Calculated properties

Calculations on the reaction Si-O + NH3 → Si-NH2 + H-O of one molecule with one Si-O bond in low-density amorphous SiO2 (at a typical Si–O–Si linkage of 146°, breaking bond 1.61 Å, target Si bonded to 4 O, leaving O to 2 Si) with r2SCAN on r2SCAN+rVV10 geometries (remark: the same calculation in r2SCAN+rVV10 missed its lab check on reaction energies; the glass is a bond-switching model) yield an energy of the product minus that of the free molecule plus the empty glass of 1.18 eV.